With r2SCAN, we obtain for an In atom (bonded to 5 O; 4.00 Å from the defect) at an O vacancy holding one H (charge +1; as H on metal; the missing O was bonded to 1 Ga and 2 Zn; nearest metals Zn at 2.1 Å, Ga at 2.2 Å, Zn at 2.5 Å, Zn at 3.3 Å and Ga at 3.8 Å) in low-density amorphous InGaZnO4 (5.53 g/cm³) (remark: such values missed their lab check, which had only other elements; a learned potential made the glass; includes a lasting rearrangement of the glass) a ¹¹⁵In quadrupolar coupling constant C_Q of -252 MHz and a quadrupolar asymmetry parameter η_Q of 0.33.